Crystal	Case	Method	Remark	Result
amorphous InGaZnO4 with 6.9 OH per nm²	band of the Ga-O stretch of O bonded to Ga and Si (mixed with the antisymmetric Si-Cl stretch of Cl bonded to Si; one mode per cell) at the reacting site before the step O-H* + O-Si(SiCl3)Cl2* → (O)2Si(SiCl3)Cl* + HCl (earlier: Si2Cl6 binds at O-H and loses Cl as HCl; SiCl3 = trichlorosilyl), 1.2 nm² cell	rev-vdW-DF2	one small patch, and a learned potential made the glass	mean length of the stretching bonds 1.830 Å
α-cristobalite SiO2(101) surface with 4.9 single silanol groups per nm²	band of the symmetric Si-C stretch of CH3 bonded to Si (mixed with the symmetric Si-O stretch of O bonded to two Si; one mode per cell) at the reacting site before the step O-SiMe3* + ZrCl4 → O-ZrCl3* + SiMe3Cl (earlier: SiMe3(NMe2) binds at O-H and loses NMe2 as HNMe2), simulation cell of 1.6 nm²	DFT-PBEsol	-	mean length of the stretching bonds 1.864 Å
H-terminated Si(100)-(2×1) (one H per dimer atom)	band of the Hf-N stretch of N bonded to two C and Hf (mixed with the rock of CH3 bonded to N; symmetric N-C stretch of CH3 bonded to N; 2 modes per cell) at the reacting site after the step Si-H* + HfCp(NMe2)3 → Si-Hf(C5H5)(NMe2)2* + HNMe2, simulation cell of 1.2 nm²	r2SCAN+rVV10	the product may have lower forms	mean length of the stretching bonds 2.017 Å; Cartesian force constant between the bond's two atoms (along the bond) 18.5 eV/Å²; share of the named motion in the band 46 %
bare Ir(111) surface	band of the symmetric Ir-N stretch of N bonded to two C and two Ir (mixed with the motion of the slab's own bonds; one mode per cell) at the reacting site before the step NMe2* + H* → HNMe2 (earlier: HNMe2 dissociates at a bond to H), simulation cell of 1.0 nm²	r2SCAN+rVV10	-	mean length of the stretching bonds 2.124 Å; Cartesian force constant between the bond's two atoms (along the bond) 5.4 eV/Å²; share of the named motion in the band 55 %